Computed values

Formula & Space group & System & Functional & Remark & Result \\
\hline
YRu4Sn6 & I-42m & (001) surface, 9.8 Å film & r2SCAN & - & work function φ 4.78 eV \\
HfZr$_{2}$S$_{3}$Se$_{3}$ & R3, no. 146 & freestanding sheet, layer count 2 & LDA & doubtful & VBM depth below vacuum 6.10 eV \\
SrYPt$_{2}$P$_{2}$ & P-3m1, no. 164 & S$_\text{P}$, 1 of 8 replaced & PBEsol+D3(BJ)-ATM & - & density of states N(E) averaged over approximately E$_{F}$ ± 0.4 eV 0.286 states/eV per atom \\
MgMnIn$_{4}$Se$_{8}$ & R3m, no. 160 & P$_\text{Se}$ (next to 4 In), 1 of 16 replaced & BEEF-vdW & not the ground state & density of states N(E) averaged over approximately E$_{F}$ ± 0.4 eV 0.172 states/eV per atom; spin polarisation in the vicinity of the Fermi level 82.65 %; M$_{tot}$ per cell 8.956 μB; maximum local spin moment 4.131 μB \\